Within r2SCAN0, GaAl2Sc3N6 (space group C2/m) (remark: doubtful: it includes the strain energy of another functional's geometry) is found to have an E_mix (ref. ScGaN2 and ScAlN2, both R-3m) of 3.663 meV/atom.